Simulation summary

| Crystal | Space group | Theory | Result | measured |
|---|---|---|---|---|
| Ti3NiC | No. 63 | r2SCAN meta-GGA | volume per atom 13.2 A^3/atom | - |
| CsCl-type yttrium antimonide | No. 221 | the RPA on formation and cohesion (on r2SCAN's orbitals) | cohesive energy in the random-phase approximation 4.44 eV/atom; ACFDT-RPA formation energy -0.94 eV/atom | YSb (Fm-3m): cohesive energy = 911 kJ/mol (heats of formation); YSb (NaCl type, Fm-3m): formation enthalpy = -53 kcal/mol |